Simulation summary

compound, space group, case, method, remark, result, observed
Si2CO2, -, "Al substituting for Si in a sheet, 1 in 8", PBEsol, -, height between the outermost atoms 4.034 Å; mean distance from the doped site to its 4 nearest neighbours 1.881 Å; change in area per atom -0.343 %, -
monoclinic InGaAlBSb4, Cm, -, PBE+SOC, doubtful: it includes the strain energy of another functional's geometry, energy of mixing from InGaAl2Sb4 and InGaB2Sb4 in the Cm structure 34.50 meV/atom, -
orthorhombic Ta2S5 (010), Pmmn, d_slab = 7.5 Å, PBEsol, doubtful: the gap is so narrow that the bands may be crossed or inverted, theoretical smallest direct gap 0.989 eV, -
corundum-type In2O3, R-3c, "(0001) surface, 9.8 Å film", HSE06@PBE, -, theoretical band gap 2.72 eV, "bulk In2O3 (corundum (α), R-3c): optical gap = 3.7 eV"
monoclinic SnGeSi2O8, C2, -, r²SCAN, -, mean electron effective mass 0.60 electron masses, -
orthorhombic silver(III) oxide, Fdd2, "point defect V_O⁰ (3-fold site), supercell of 30 atoms", PBEsol, -, mean outward shift of the defect site's first shell of neighbours -0.046 Å; largest shift of a host atom 0.707 Å, -
Hf3ZrO8, Pmm2, -, B3LYP, -, theoretical widest gap near the Fermi level 6.389 eV; theoretical gap between filled and empty levels 6.389 eV, -
In5GaSe6, Cm, "sheet, 2 layers", rVV10, doubtful, ionization potential 5.66 eV, -
Al2O3, Pbcn, "neutral Al vacancy, 40-atom cell", r²SCAN0, -, theoretical widest gap near the Fermi level 5.409 eV; theoretical gap between filled and empty levels 1.026 eV; net spin moment of the cell 3 μB; largest spin moment on one atom 0.677 μB, undoped Al2O3 (phase not stated): band gap = 8.8 eV (approximate)
trigonal Ga3PSb2, P3m1, -, PBEsol, -, lattice constant a 4.168 Å; lattice constant c 10.23 Å, -
orthorhombic NaO4Cl, Cmcm, "(001) surface, 14.2 Å film", PW91, doubtful: it includes the strain energy of another functional's geometry, surface energy 0.15 J/m², -
trigonal MoSTe, P-3m1, "ultrathin sheet, 1 ML", LDA, doubtful, electron affinity 3.53 eV, -